At the hybrid DFT (HSE06) level, an interstitial chlorine atom in ordered In0.25Al0.75P in P-43m (ordered phase of the alloy) (remark: a lower state may be missing; a further charge may be stable; this method missed its lab check) shows a minimum stable charge q_min of -1 e.

At the r²SCAN with HSE06 band edges level, W on Hf's site in HfZrO4 in P-1 (an ordered alloy) (remark: a charge may not be stable; the carriers may be the host's own; a further charge may be stable) shows a minimum stable charge q_min of -4 e.

According to DD-RSH-CAM, a gold-for-aluminum substitution in luzonite-type Ga0.75Al0.25As (ordered phase of the alloy) has a minimum stable charge q_min of -2 e.

According to hybrid DFT (HSE06), Rh on Ti's site in rhombohedral BaTiO3 in R3m (remark: the carriers may be the host's own; a charge may not be stable; a further charge may be stable) has a minimum stable charge q_min of -3 e.

At the DD-RSH-CAM level, Au on Ga's site in GaAl7N8 in Cm (an ordered alloy) (remark: a further charge may be stable) shows a minimum stable charge q_min of -2 e.

At the r²SCAN with HSE06 band edges level, a platinum-for-yttrium substitution in rhombohedral YOF in R-3m (remark: a further charge may be stable) shows a minimum stable charge q_min of -3 e.

At the DD-RSH-CAM level, C on Al's site in InAl3As4 in P-43m (an ordered alloy) (remark: a charge may not be stable; this method missed its lab check) shows a minimum stable charge q_min of -2 e.

According to hybrid DFT (HSE06), an interstitial argon atom in cubic Sc2O3 in Ia-3 (remark: the carriers may be the host's own; a lower state may be missing; a charge may not be stable; this method missed its lab check) has a minimum stable charge q_min of -2 e.